Computed values

DFT-PBEsol predicts that ordered Cs0.25K0.75I [Pm-3m] has a bulk modulus K of 11 GPa.

DFT-r2SCAN gives rock-salt lutetium monosulfide [Fm-3m] a bulk modulus K of 111 GPa.